Q: What does r²SCAN give for TlScSe2 (R-3m)?
A: The energy of formation is -1.46 eV/atom.

Task: estimate the AMSET without the carriers' screening of phonons (r2SCAN's bands fitted to HSE06's, with spin-orbit coupling) result for stannite Cu2HgSiTe4.
Answer: share of polar phonons in the pure crystal's scattering of holes at 300 K 94 %, ratio of the best axis's peak power factor with holes at 300 K by AMSET to the worst axis's at that doping 1.0, peak power factor with holes at 300 K by AMSET along the best axis 15.0 μW/(cm K²), conductivity with 10¹⁹ holes per cm³ at 300 K by AMSET 185 S/cm and mobility with 10¹⁹ holes per cm³ at 300 K by AMSET 115 cm²/(V s)

Q: What does r²SCAN give for ZnGa6SiAs8 (F-43m)?
A: The bulk modulus is 72 GPa.

Q: What does r2SCAN+rVV10 give for ordered Na0.5Li0.5Ca2SbO (Pmm2)?
A: The density is 3.56 g/cm³, the energy above competing phases is 93 meV/atom and the cohesive energy is 4.14 eV/atom.

Q: What does DFT (HSE06) give for LaCu2O4 (C2/c) (start: HSE06)?
A: The band gap of the HSE06 run from which G0W0 starts is 1.50 eV.

Task: estimate the r²SCAN result for Li2Pd2H3 (P4/mmm) (spin-orbit: if heavy).
Answer: logarithmic mean energy of the phonons that couple in r2SCAN, with any correction for spin-orbit coupling 35.4 meV, London penetration depth without defects in r2SCAN, with any correction for spin-orbit coupling 50 nm, coherence length without defects in r2SCAN, with any correction for spin-orbit coupling 96 nm, spread of the superconducting gap over the Fermi surface in r2SCAN, with any correction for spin-orbit coupling 108 % and product of λ and the phonons' mean square energy in r2SCAN, with any correction for spin-orbit coupling 2192 meV²

Task: estimate the HSE result for K3CuO3 (P-1) (temperature: 300).
Answer: lattice thermal conductivity along c at 300 K by the Boltzmann equation in HSE06 1.48 W/(m K)

Q: What does r²SCAN give for PaCoSn (F-43m)?
A: The calculated band gap is 0.38 eV.

Task: estimate the Boltzmann equation in PET-MAD, on a structure that the potential relaxed and DFT didn't result for La3GaPo6 (Cmc21) (temperature: 300).
Answer: share of the lattice thermal conductivity that is tunnelling between modes at 300 K by the Boltzmann equation in a learned potential 8.83 %, share of the heat-carrying phonons' scattering that is by four-phonon collisions at 300 K by the Boltzmann equation in a learned potential 6.8 %, free path beyond which half of the heat is carried at 300 K by the Boltzmann equation in a learned potential 44.4 nm, lattice thermal conductivity along a at 300 K by the Boltzmann equation in a learned potential 1.11 W/(m K), lattice thermal conductivity along b at 300 K by the Boltzmann equation in a learned potential 0.89 W/(m K) and lattice thermal conductivity along c at 300 K by the Boltzmann equation in a learned potential 0.99 W/(m K)

Task: estimate the r²SCAN result for CaMgPd2 (Fm-3m).
Answer: density 6.20 g/cm³, energy above competing phases 76 meV/atom, cohesive energy 3.62 eV/atom and states at Fermi level 0.37 per eV per atom

Q: What does r²SCAN give for CaSc3O2N2 (Cmmm)?
A: The density is 4.15 g/cm³, the energy above competing phases is 82 meV/atom, the cohesive energy is 6.35 eV/atom and the states at Fermi level is 0.18 per eV per atom.

Q: What does HSE give for Cs2PtI6 (Fm-3m) (carriers: holes)?
A: The least vertical distance from the holes' band to the next, near its edge, in HSE06 is 0.00 eV.

Q: What does HSE give for ZnBe2N2 (R-3m)?
A: The energy of formation is -0.61 eV/atom.

Q: What does strained cells' levels (r2SCAN, without spin-orbit coupling) give for ZrAuIn (F-43m) (temperature: 900, bands: hse06, carriers: holes, doping: 19)?
A: The holes' deformation potential is 1.3 eV.

Task: estimate the r2SCAN, from the Fermi surface result for YSbTe4 (P4/nmm).
Answer: mean plasma frequency 6.80 eV

Q: What does r2SCAN+rVV10 give for PH2F3 (Imm2)?
A: The bulk modulus is 13 GPa.

Task: estimate the r²SCAN result for Zn19Ta14Te18S4 (P-4m2).
Answer: net moment 0.00 μB/atom

Q: What does r²SCAN give for HgBe3Te4 (C2)?
A: The electronic permittivity by r2SCAN is 8.05.

Task: estimate the r²SCAN result for a (001) slab of Mg2NiBeGe2 (P-4m2) (ISPIN = 1).
Answer: work function 3.79 eV

Task: estimate the r²SCAN result for a (111) slab of ZrB12 (Fm-3m).
Answer: surface energy 3.00 J/m2

Q: What does r2SCAN+rVV10 give for BeGa2GeN4 (I-42m)?
A: The Debye mean of the sound speeds is 5.23 km/s, the highest sound speed in any direction is 8.84 km/s, the lowest sound speed in any direction is 3.72 km/s, the acoustic impedance of a polycrystal is 45.9 MRayl and the least lattice thermal conductivity at 300 K by Cahill's model is 1.52 W/(m K).

Q: What does r²SCAN give for Sr2Hf7O16 (R-3)?
A: The electronic permittivity by r2SCAN is 4.23.

Task: estimate the r2SCAN+rVV10 result for HgTaHS2 (P-6m2).
Answer: volume 17.8 Å³/atom

Q: What does r2SCAN+rVV10 give for the (0001) surface of Bi3Po4 (R-3m)?
A: The surface energy is 0.22 J/m2.

Q: What does Meep, on r2SCAN give for Sc4Tc2AlSi (P4/mmm)?
A: The wire-grid extinction ratio at 365 nm is 37.9 dB and the wire-grid transmittance at 365 nm is 64 %.

Task: estimate the r²SCAN result for LiZnInAsP (P3m1).
Answer: bulk modulus 65 GPa

Task: estimate the r2SCAN+rVV10 result for Li7MgCu4Ge3Si (P-42m).
Answer: shear modulus 50 GPa and Young's modulus 122 GPa

Task: estimate the r²SCAN result for the (021) surface of MnGeO4 (Pmn21) (remark: may be polar).
Answer: surface energy 1.25 J/m2

Task: estimate the r2SCAN+rVV10 result for SnGeSeS (Pmc21).
Answer: net moment 0.00 μB/atom

Q: What does r²SCAN give for ScVB4 (P6/mmm)?
A: The phonon-limited resistivity at 300 K is 10.8 μΩ cm.

Task: estimate the r2SCAN+U result for a (12-31) slab of Pt2TiO6 (P321) (remark: may be polar).
Answer: surface energy 1.76 J/m2

Q: What does r²SCAN give for Ta4V5Cr3 (P-6m2)?
A: The volume is 14.5 Å³/atom.